transition-state theory on HSE06-D3(BJ)//r2SCAN+rVV10 run on amorphous TiO2 surface with an OH density of 4.1 nm⁻², reaction O-[C3H9Si]* + HfCl4 → O-HfCl3* + [C3H9Si]Cl at a full inhibitor layer of (dimethylamino)trimethylsilane (bound by SiMe3(NMe2) + H* → SiC3H9* + C2H7N; 3.4 per nm²), at a gas pressure of 10 Pa, in a 1.46 nm² simulation cell (remark: not checked against measurements; from a constrained structure, not a true saddle; includes a rearrangement of the surface; one patch of a glass that a learned potential made; the top may be a constrained point on the way into the layer; with estimated vibrations) finished: log10 of the site-normalised net rate (s⁻¹) at 150 °C, parallel reactions not considered = 0.4, log10 of the site-normalised net rate (s⁻¹) at 250 °C, parallel reactions not considered = 0.2, log10 of the site-normalised net rate (s⁻¹) at 350 °C, parallel reactions not considered = 0.1